Simulation summary

Q: What does r²SCAN+D4 give for NaSr$_2$O$_2$Br (R$\bar{3}$m)?
A: The m$_e$* is 0.60 m_0.

Task: estimate the r2SCAN result for In$_2$Pb$_2$O$_5$ (P4/mmm) (remark: without LO-TO splitting).
Answer: maximum zone-center phonon frequency (no LO-TO splitting) 711 1/cm

Task: estimate the HSE06 result for GaSrBa (F$\bar{4}$3m).
Answer: softest optical mode frequency at q = 0 (negative if unstable) 93.43 1/cm

Q: What does r2SCAN give for LaYCuZn (P4mm)?
A: The calculated bandgap is 0.00 eV.

Q: What does HSE06 give for Sr3AsIBr2 (P4/mmm)?
A: The calculated bandgap is 2.04 eV.

Task: estimate the PBEsol result for ZnY$_2$Si (Amm2).
Answer: softest optical mode frequency at q = 0 (negative if unstable) 126.2 1/cm, electron-phonon mass enhancement parameter λ 0.412 and electronic mean free path ℓ at 300 K 2.586 nm

Q: What does HSE12s give for Mg$_2$SiGeSe$_6$ (R3)?
A: The V/N is 21.6 Å³/atom.

Task: estimate the LDA result for CaYIrRh3 (R3m).
Answer: near-Fermi-level density of states (DOS, window half-width ≈ 0.4 eV) 0.850 states/eV per atom